rev-vdW-DF2 gives CoV in Pm-3m, cubic a net magnetic moment of 0.93 μB per atom.
r²SCAN gives CaY3 in P-6m2, hexagonal (remark: doubtful) a resistivity at 300 K of 227.2 μΩ cm.
r2SCAN+rVV10 gives Mg4S2SeTe in I-42m, tetragonal a calculated band gap of 2.75 eV.
r²SCAN gives Mo2SnPb3 in Fmm2, orthorhombic a formation energy of 0.30 eV per atom.
PET-MAD-S 1.6 (machine-learned potential) gives Cd2HgZnTe4 in R3m, rhombohedral (remark: without LO-TO splitting) a highest zone-center phonon frequency of 182 cm⁻¹.
PBEsol0 gives ThOsH6 in R-3m, rhombohedral (at 4 GPa) a lowest optical phonon at the zone centre (negative if imaginary) of 77.90 cm⁻¹.
SevenNet-0 (machine-learned potential) gives Ba2ZrSnO6 in Fm-3m, cubic a highest zone-centre vibration of the computed cell of 725.9 cm⁻¹.
rMGGAC gives epsilon-tricobalt nitride a density of states within about 0.2 eV of the Fermi level of 0.840 states/eV per atom, a spin polarisation near the Fermi level of -71.87 % and a largest spin moment on one atom of 1.391 μB.
r²SCAN predicts that Ca2VAsO7 in Cm (+1% uniaxial strain along [100]) has a lowest optical phonon at the zone centre (negative if imaginary) of 108.0 cm⁻¹, a mean electronic relative permittivity of 3.153 and a long-wavelength refractive index (mean over directions) of 1.776.
SCAN+rVV10 predicts that ScGa3O6 in P-6m2, hexagonal has a formation energy of -2.39 eV per atom.
r2SCAN+rVV10 gives LuCu4Au in F-43m, cubic a calculated band gap of 0.00 eV.
PET-OMat-S (machine-learned potential) predicts that Cd3PCl3 in Pm, monoclinic has a bulk modulus of 18 GPa.
r²SCAN gives MnO in P63mc (remark: not the ground state) a density of 4.345 g/cm³, a mean distance to the nearest neighbour of 2.062 Å, a lattice constant a of 3.396 Å, a lattice constant c of 10.86 Å and a mean distance from the Mn site to its 4 nearest neighbours of 2.065 Å. As measured, MnO (Fm-3m) has a density of 5.4 g/cm³ (given as specific gravity).
PET-OMat-S (machine-learned potential) predicts that In2Al3As3Bi2 in Imm2, orthorhombic (remark: without LO-TO splitting) has a highest zone-center phonon frequency of 325 cm⁻¹.
SCAN+rVV10 predicts that B3N2P in Imm2, orthorhombic (-0.5% biaxial strain parallel to (100)) has a volume of 7.6 Å³ per atom.
HSE predicts that Ti2Mo2Se5Te3 in P3m1, trigonal (+3% biaxial strain parallel to (0001)) has a calculated band gap of 0.00 eV.